Calculated properties

r²SCAN predicts that W migration by the vacancy mechanism in W (Im-3m) (path: a nearest-neighbour hop) (remark: a loosely converged saddle; the same calculation in PBEsol missed its lab check) has a lowest eigenvalue of the saddle-point elastic dipole tensor relative to the orientation-averaged ground state (positive for lattice expansion) of -4.7 eV, a middle principal value of the elastic dipole difference between the transition state and the orientational average of the ground state, positive for expansion of 4.6 eV and a max. principal value of the migration dipole tensor, transition state minus orientational average of the ground state (> 0 for expansion) of 4.6 eV.
GGA-PBEsol gives vacancy-assisted diffusion of substitutional aluminum on silicon sites in Si-I (path: the lowest for long-range travel, charge 0) (remark: the same calculation in r2SCAN missed its lab check) a lowest eigenvalue of the saddle-point elastic dipole tensor relative to the orientation-averaged ground state (positive for lattice expansion) of -5.4 eV, a middle principal value of the elastic dipole difference between the transition state and the orientational average of the ground state, positive for expansion of 1.5 eV and a max. principal value of the migration dipole tensor, transition state minus orientational average of the ground state (> 0 for expansion) of 8.3 eV.
HSE predicts that F migration by the vacancy mechanism in monoclinic HfO2 (P21/c) (path: the lowest for long-range travel within one plane, on O's site, paired with a vacancy of O, charge +3) (remark: the pair may not be bound; a rival form or path lies close; not checked against measurements) has a lowest eigenvalue of the saddle-point elastic dipole tensor relative to the orientation-averaged ground state (positive for lattice expansion) of -8.8 eV, a middle principal value of the elastic dipole difference between the transition state and the orientational average of the ground state, positive for expansion of -1.8 eV and a max. principal value of the migration dipole tensor, transition state minus orientational average of the ground state (> 0 for expansion) of 2.8 eV.
GGA-PBEsol gives vacancy-assisted diffusion of substitutional silver on rhodium sites in fcc Rh (path: the lowest for long-range travel) (remark: this method missed its lab check) a lowest eigenvalue of the saddle-point elastic dipole tensor relative to the orientation-averaged ground state (positive for lattice expansion) of -1.4 eV, a middle principal value of the elastic dipole difference between the transition state and the orientational average of the ground state, positive for expansion of 2.4 eV and a max. principal value of the migration dipole tensor, transition state minus orientational average of the ground state (> 0 for expansion) of 14.2 eV.
GGA-PBEsol gives titanium interstitial migration in ZB GaAs (path: the lowest for long-range travel, charge +2) (remark: the same calculation in r2SCAN missed its lab check) a lowest eigenvalue of the saddle-point elastic dipole tensor relative to the orientation-averaged ground state (positive for lattice expansion) of 3.9 eV, a middle principal value of the elastic dipole difference between the transition state and the orientational average of the ground state, positive for expansion of 5.5 eV and a max. principal value of the migration dipole tensor, transition state minus orientational average of the ground state (> 0 for expansion) of 5.8 eV.
RPBE gives vacancy-assisted diffusion of substitutional copper on cobalt sites in hcp Co (P63/mmc, #194) (path: the lowest for long-range travel) (remark: a rival form or path lies close; this method missed its lab check) a lowest eigenvalue of the saddle-point elastic dipole tensor relative to the orientation-averaged ground state (positive for lattice expansion) of -1.1 eV, a middle principal value of the elastic dipole difference between the transition state and the orientational average of the ground state, positive for expansion of -0.8 eV and a max. principal value of the migration dipole tensor, transition state minus orientational average of the ground state (> 0 for expansion) of 8.5 eV.
r²SCAN gives Si migration by the interstitial mechanism in monoclinic ZrO2 (P21/c) (path: the lowest for long-range travel within one plane, charge +4) (remark: not checked against measurements) a lowest eigenvalue of the saddle-point elastic dipole tensor relative to the orientation-averaged ground state (positive for lattice expansion) of -20.1 eV, a middle principal value of the elastic dipole difference between the transition state and the orientational average of the ground state, positive for expansion of 3.7 eV and a max. principal value of the migration dipole tensor, transition state minus orientational average of the ground state (> 0 for expansion) of 15.8 eV.
GGA-PBEsol predicts that manganese interstitial migration in hexagonal GaN (path: the lowest for long-range travel within one plane, charge +2) (remark: a rival form or path lies close; the supercell may bias an open shell's anisotropy; not checked against measurements) has a lowest eigenvalue of the saddle-point elastic dipole tensor relative to the orientation-averaged ground state (positive for lattice expansion) of -0.4 eV, a middle principal value of the elastic dipole difference between the transition state and the orientational average of the ground state, positive for expansion of 0.9 eV and a max. principal value of the migration dipole tensor, transition state minus orientational average of the ground state (> 0 for expansion) of 14.3 eV.
HSE gives N migration by the interstitial mechanism in zinc-blende GaP (F-43m) (path: the lowest for long-range travel, charge 0) (remark: not checked against measurements) a lowest eigenvalue of the saddle-point elastic dipole tensor relative to the orientation-averaged ground state (positive for lattice expansion) of -5.0 eV, a middle principal value of the elastic dipole difference between the transition state and the orientational average of the ground state, positive for expansion of -1.8 eV and a max. principal value of the migration dipole tensor, transition state minus orientational average of the ground state (> 0 for expansion) of 5.4 eV.
r²SCAN predicts that fluorine interstitial migration in rhombohedral LaAlO3 (R-3c, #167) (path: the lowest for long-range travel, charge -1) (remark: rough, as the host's stress is far from linear; a rival form or path lies close; depends on the cell's size; not checked against measurements) has a lowest eigenvalue of the saddle-point elastic dipole tensor relative to the orientation-averaged ground state (positive for lattice expansion) of -13.8 eV, a middle principal value of the elastic dipole difference between the transition state and the orientational average of the ground state, positive for expansion of 6.4 eV and a max. principal value of the migration dipole tensor, transition state minus orientational average of the ground state (> 0 for expansion) of 27.3 eV.
r²SCAN predicts that vacancy-assisted diffusion of substitutional vanadium on ruthenium sites in hexagonal close-packed Ru (path: the lowest for long-range travel) (remark: a rival form or path lies close; the same calculation in PBEsol missed its lab check) has a lowest eigenvalue of the saddle-point elastic dipole tensor relative to the orientation-averaged ground state (positive for lattice expansion) of 0.5 eV, a middle principal value of the elastic dipole difference between the transition state and the orientational average of the ground state, positive for expansion of 1.6 eV and a max. principal value of the migration dipole tensor, transition state minus orientational average of the ground state (> 0 for expansion) of 11.3 eV.
r²SCAN predicts that Li migration by the interstitial mechanism in cubic Y2O3 (Ia-3) (path: the lowest for long-range travel, charge +1) (remark: not checked against measurements) has a lowest eigenvalue of the saddle-point elastic dipole tensor relative to the orientation-averaged ground state (positive for lattice expansion) of -3.7 eV, a middle principal value of the elastic dipole difference between the transition state and the orientational average of the ground state, positive for expansion of -3.7 eV and a max. principal value of the migration dipole tensor, transition state minus orientational average of the ground state (> 0 for expansion) of -0.4 eV.